Computed values

* a-Al2O3 with an OH site density of 7.2 sites/nm², MoO2Cl2 adsorbed on a full inhibitor layer of pyridine (bound by pyridine → pyridine*; 0.9 per nm²), 1.11 nm² surface unit cell: transition-state theory on ωB97M-V//r2SCAN+rVV10 (remark: not checked against measurements; one patch of a glass that a learned potential made; the slab has a lower form; with estimated vibrations) Ea(molecular desorption, 400 °C) in the Arrhenius rate law 1.68 eV, log10 of the rate coefficient for molecular desorption in s⁻¹ at 250 °C 1.0, log10 of the rate coefficient for molecular desorption in s⁻¹ at 400 °C 4.7, log10 of the rate coefficient for molecular desorption in s⁻¹ at 550 °C 7.0